DFT results

formula & symmetry & theory & result \\
\hline
YBi(AsO$_{4}$)$_{2}$ & #119 & HSE06 & calculated smallest direct gap 4.74 eV; bandgap calculated with spin–orbit coupling (SOC) 4.09 eV; calculated smallest same-k valence-to-conduction gap with SOC 4.16 eV \\
Cm2SnI2 & P-3m1 & r2SCAN+rVV10 & electron effective mass in the ab plane 0.27 m_e; electron mass parallel to the c-axis 1.1 m_e \\
Zr2Ni2As3 & C2/m & r2SCAN & E$_{form}$ -0.88 eV per atom \\
CoSn$_{3}$Te & #4 & r2SCAN+rVV10 & mean Bader atomic volume of cobalt 14.7 Å3; mean Bader atomic volume of tin 24.8 Å3; mean Bader atomic volume of tellurium 32.7 Å3 \\